Calculations on SnGeSi2 (space group P-1, No. 2) with DFT-r2SCAN yield a formation energy of 0.05 eV/atom. With DFT-r2SCAN, we obtain for YTa3N6 (space group I4/mmm) a formation energy of -1.17 eV/atom. Calculations on MoNi4P (space group P2_1/m, No. 11) with DFT-r2SCAN yield a formation energy of -0.27 eV/atom. Calculations on Li4Mn4CN2S (space group P4/mmm, No. 123) with DFT-r2SCAN yield a formation energy of -0.58 eV/atom. Calculations on Cr5Al2Si (space group I4/mcm, No. 140) with DFT-r2SCAN yield a formation energy of -0.07 eV/atom. Calculations on Cu5InO4 (space group P2_1/c, No. 14) with DFT-r2SCAN yield a formation energy of -0.78 eV/atom. With DFT-r2SCAN, we obtain for LiReO4 (space group C2/m, No. 12) a formation energy of -1.99 eV/atom. In the lab, LiReO4 (phase not stated) shows a formation enthalpy of -1060.4 kJ/mol (298.15 K). With DFT-r2SCAN, we obtain for SrZr2O5 (space group P2/m, No. 10) (treated as non-magnetic) a formation energy of -3.39 eV/atom. Calculations on BiCuNi2O6 (space group Pnnm) with r²SCAN+U+rVV10 yield a formation energy of -0.92 eV/atom. With DFT-r2SCAN, we obtain for LaRuSiO5 (space group P-1) a formation energy of -2.64 eV/atom. With DFT-r2SCAN, we obtain for AuRuO2 (space group C2/m, No. 12) a formation energy of -0.83 eV/atom. Calculations on rutile TaO2 with DFT-r2SCAN yield a formation energy of -2.81 eV/atom. With DFT-r2SCAN, we obtain for Mn3MoN4 (space group P-43m, No. 215) a formation energy of -0.59 eV/atom. Calculations on Ta2Co3Ge (space group P63/mmc) with DFT-r2SCAN yield a formation energy of -0.23 eV/atom. With r²SCAN+U, we obtain for MnFe2O4 (space group Pc, No. 7) a formation energy of -1.69 eV/atom. When MnFe2O4 (Fd-3m) is measured, the formation enthalpy is -1226.3 kJ/mol, or -1.8157 eV/atom (298 K). Calculations on Cu(C10H10N4)(NO3)2 (space group P-1, No. 2) with r²SCAN+rVV10 yield a formation energy of -0.15 eV/atom.